DFT results

DFT-HSE06 gives a (100)-oriented surface of beta-KBH₄ (t_film = 11.6 Å) a surface energy γ of 0.2 J/m2.

DFT-HSE06 predicts that the (100) surface of TiTaW4 in Cmmm (6.7 Å film) has a calculated E_gap of 0.0 eV.

DFT-r2SCAN gives the Mn_Pt defect (site 3 of 3) in Pt₅Pd₂Zn in #55 (10% Mn doping) a cell parameter a of 5.519 Å, a lattice parameter b of 11.07 Å, a lattice constant c of 3.898 Å, a ⟨d_NN⟩ (dopant site, 12-fold coordination) of 2.756 Å and a lattice volume change on a per-atom basis of -0.336 %.

DFT-HSE06 gives TaRu₃ in #194 a volume of 14 A^3/atom.

PBEsol+DMFT gives CrFe₅Al₄ in #123 a maximum long-time d-shell magnetic moment in the paramagnetic phase of 0.587 Bohr magnetons and a largest unscreened (instantaneous) d-shell local moment of 2.004 Bohr magnetons.

rVV10 gives the Scᵢ (q = 0) defect in MgSc₂Br₆ in #12 (27-atom supercell, elemental reference states) a formation enthalpy of 1.6 eV.

DFT-r2SCAN gives the V_Ru (q = 0) defect (site 1 of 2) in PbSnRu₂O₆ in #146 (periodic cell with 30 atoms) an average displacement of first-nearest-neighbor atoms away from the defect site of 0.187 Å.

DFT-HSE06 predicts that the Mo_Hf (q = 0) defect in HfTiMoCu in #99 (periodic cell with 32 atoms) has a density of states N(E) averaged over approximately E_F ± 0.4 eV of 0.707 states/eV per atom.

SG4 predicts that PdTl₂Br₂Cl₄ in #139 (remark: doubtful: it includes the strain energy of another functional's geometry) has an E_form of -0.7 eV atom⁻¹.

MACE-MPA-0 (machine-learned potential) predicts that a (0001)-oriented surface of Ta₂W₅ in #166 (t_film = 12.9 Å) has a surface energy γ of 3.7 J/m2.

DFT-HSE06 predicts that a (001) film of CsLiPbSe₂ (~10 Å thick, indexed on the ordered crystal's axes, outermost Cs replaced by K) has an electron affinity χ of 2.4 eV.

DFT (LDA) predicts that the (001) surface of Sc6Rh5Ge in Immm (6.8 Å film) (remark: doubtful) has a density of states N(E) averaged over approximately E_F ± 0.2 eV of 0.470 states/eV per atom.